{"compound": "Pd at the coincidence interface of Ru(0001) with Al-terminated α-Al2O3(0001)", "system": "most stable site, solute coverage 1 atom per 0.76 nm², 3:1 coincidence cell, 30° rotation, Al2O3 strained -1.6% and -1.6%", "method": "r²SCAN", "remark": "an idealized interface, with no sites tried inside the Al2O3", "shortest Pd-O distance from the solute [Å]": 2.37, "shortest Pd-Al distance from the solute [Å]": 2.49, "shortest Pd-Ru distance from the solute [Å]": 2.65, "Voronoi volume of the Pd solute [Å³]": 13.9}